Calculated properties

formula & symmetry & system & method & remark & result \\
\hline
FeMo & Pm-3m & - & EAM (force field) & - & mixing enthalpy (reference states: Mo and Fe, both in space group Im$\bar{3}$m) -109.8 meV atom⁻¹ \\
HfSnGe2O8 & I-4 & neutral H interstitial, 24-atom cell & PBE & - & largest atomic shift in the host crystal 0.251 Å \\
ordered WS$_{1.5}$Se$_{0.5}$ & Pm & two-dimensional (2D) nanosheet, 1L & PBE+D3(BJ) & doubtful & IP 5.7 eV \\
ordered ZnS$_{0.5}$Se$_{0.5}$ & R3m & - & AM05 & - & calculated max. energy gap near E$_F$ 1.544 eV; calculated electronic gap between occupied and empty levels 1.544 eV \\